Calculated properties

| compound | symmetry | theory | ΔE_mix vs. P63mc CdS and P63mc ZnS [meV/atom] |
|---|---|---|---|
| ordered Zn0.75Cd0.25S | P6_3mc, #186 | PET-OMat-S (machine-learned potential) | 10.61 |